Simulation summary

CaPtAl [Pnma, no. 62], (100) surface, d$_{slab}$ = 3.5 Å | WC | work function 3.2 eV
Hf$_3$Ti$_2$Sb$_3$ [P6$_3$/mcm, no. 193], neutral Hf antisite on the Ti site (Hf$_{\mathrm{Ti}}$), relative to the pure elements, supercell of 32 atoms | DFT-PBEsol | defect formation enthalpy ΔH$_f$ 0.3 eV
Hf4S7Se, neutral S vacancy (site 4 of 7) in a sheet, 36-atom cell | DFT-HSE06 | calculated widest band gap in the vicinity of the Fermi level 1.801 eV | calculated energy gap between occupied and unoccupied states 0.000 eV
HfZrN$_2$ [P-6m2, no. 187], (11-20) surface, d$_{slab}$ = 7.9 Å | DFT-r2SCAN | average nearest-neighbor distance 2.156 angstrom | film thickness (nucleus to nucleus) 6.338 angstrom | minimum distance between any two atoms 2.063 angstrom
Mg2Rh6C [Fm-3m], (111) surface, 9.0 Å film | DFT-r2SCAN | work function 4.7 eV
Pt$_2$STe$_3$ [C2/m, no. 12], isolated sheet, thickness 1 layer | rVV10 | heat of formation -0.2 eV/atom
Sr$_2$YO$_3$ [C2/m, no. 12] | DFT-r2SCAN | mean atomic volume 16 Å³ per atom
TiMn2Al [Fm-3m], (110) surface, 10.4 Å film | vdW-DF-cx (remark: doubtful) | total magnetic moment per atom 0.9 μ_B/atom
In$_5$AlP$_4$Sb$_2$ [P3m1, no. 156] | DFT-r2SCAN | lattice parameter a 4.269 angstrom | unit-cell edge length c 21.10 angstrom
TiNiAl$_2$ [P3m1, no. 156] | DFT-r2SCAN | heat of formation -0.2 eV/atom
Cd$_2$SnSiAs$_4$ [I-4, no. 82], (100) surface, d$_{slab}$ = 9.0 Å | DFT-PBEsol | EA 4.2 eV
Ti$_2$Mo$_2$Rh [I4/mmm, no. 139], (110) surface, d$_{slab}$ = 8.8 Å | DFT-r2SCAN | work function 4.4 eV
NiCu$_8$Al$_3$ [C2, no. 5], Au substituting for Cu (Au$_{\mathrm{Cu}}$) (site 5 of 5), 1 out of 32 | PET-OMAD-S (machine-learned potential) | substitution energy -0.1 eV
VSnO2 [R-3m], (11-20) surface, 6.1 Å film | DFT-HSE06 (remark: doubtful) | degree of spin polarisation around E$_F$ 52.27 %
BaPtSi$_3$ [I4mm, no. 107], (100) surface, d$_{slab}$ = 6.6 Å | DFT-r2SCAN | N(E) within ~0.2 eV of E$_F$ 0.488 states/eV per atom
Rh6B2Sn3Bi2 [P-62m], neutral B vacancy (site 2 of 2), 26-atom cell | DFT-r2SCAN | N(E) within ~0.4 eV of E$_F$ 0.391 states/eV per atom